1. CH3I(ads) on Al3Sc(111) with Al/Sc termination: RPBE//rev-vdW-DF2 (remark: the same calculation in rev-vdW-DF2 missed its lab check on binding energies) G_ads (harmonic), 10 Pa, 200 °C 0.88 eV, G_ads (harmonic), 10 Pa, 300 °C 1.10 eV, G_ads (harmonic), 10 Pa, 400 °C 1.31 eV
2. CuAu-ordered Ga0.5Al0.5As, point defect Au_Al, an ordered alloy: HSE06 hybrid DFT emission FWHM at 300 K for hole capture in charge state -2 0.19 eV
3. Ta at the Σ11 (113)[1-10] symmetric tilt grain boundary in fcc Ir, substituting for Ir, 8.16 solute atoms per nm²: LAK + Landauer transport (remark: the same calculation in r2SCAN missed its lab check on pure metals' clean boundaries; may not be converged) RA_doped − RA_clean 0.725 fΩ m², specific resistance 1.02 fΩ m², ⟨R⟩, average electron reflection probability 67.2 %, conductance per area from the Landauer formula 0.6570 ×10¹⁵ S/m²
4. gaseous Y(vinyl)Cl2, name: dichloro(vinyl)yttrium: PBE0-D3(BJ)//ωB97X-D3(BJ) (remark: not checked against measurements) vertical IP 9.73 eV, adiabatic ionization energy (rearranged cation) 8.57 eV, electron affinity at the fixed neutral geometry 0.88 eV, adiabatic electron affinity 1.12 eV, vertical detachment energy (VDE) of the anion 1.34 eV
5. hydroxylated α-Al2O3(0001) slab carrying 15.3 bridging OH groups per square nanometer of surface, C atom (in C2H7OSi; bonded to 3 H and Si; one of 2 alike) of the adsorbed product of the step O-SiMe2(NMe2)* + H2O → O-SiMe2(OH)* + HNMe2 (earlier: SiMe2(NMe2)2 binds at O-H and loses NMe2 as HNMe2), coverage 0.73 per nm²: HSE06 ΔSCF on r²SCAN+rVV10 geometries (remark: its lab check passed, but had no case like this; the product may have lower forms) C 1s core-electron binding energy (CEBE) from the adsorbate-free substrate's vacuum level on a scale anchored to one measured line 288.46 eV
6. clean TiN(100) surface, 1-hexene adsorbed, 1.16 nm² cell: rev-vdW-DF2//r²SCAN+rVV10 (remark: not checked against measurements; crowded by its periodic images) adsorption energy of the intact molecule, negative when bound -0.69 eV
7. gas-phase dissociative ionization e⁻ + MoCl(PMe3)2 → Mo(PMe3)2 + Cl⁺ + 2 e⁻: PBE0-D3(BJ)//ωB97X-D3(BJ) (remark: not checked against measurements) thermochemical reaction threshold ΔE(0 K) 18.10 eV
8. Hf0.5Zr0.5O2 (polar orthorhombic Pca2₁) doped with Mn on 6.25% of the cation sublattice and charge-balanced by vacancies on 3.12% of O sites, stress-free, one quasi-random Hf15Zr15Mn2O62 cell, lowest unconstrained path found for polarization reversal in 32 formula units: HSE06 on r²SCAN+rVV10 geometries calculated electronic band gap (at the transition state) 3.7 eV